r2SCAN (VASP) predicts that In substituting for Ge at an intrinsic stacking fault (ISF) on (111) in Ge (Fd-3m) (q = -1, with respect to the same defect in the bulk) (remark: not checked against measurements) has a site energy at 0.4 Å from the fault center (hexagonal stacking) of -0.035 eV, a site energy at 2.9 Å from the fault center (hexagonal stacking) of -0.027 eV, an E_site at d = 3.7 Å from the fault center (cubic layer) of 0.001 eV and an E_site at d = 10.3 Å from the fault center (cubic layer) of -0.001 eV.

HSE06 on r2SCAN geometries (VASP) predicts that Si on As's site at the extrinsic stacking fault on (111) in GaAs (F-43m) (charge -1, relative to its site in the bulk on the polar fault's lower-energy side) (remark: not checked against measurements; uncertain by about 0.005 eV from the potential step across the fault) has a site energy ΔE in a cubic stacking environment, 1.2 Å from the centre of the planar defect towards the cation-terminated face of 0.008 eV, an E_site (hexagonal stacking, 2.0 Å from the fault midplane toward the anion face) of 0.020 eV and a relative defect energy ΔE at a cubic (k) site 5.3 Å from the fault mid-plane towards the anion-polar face of 0.005 eV.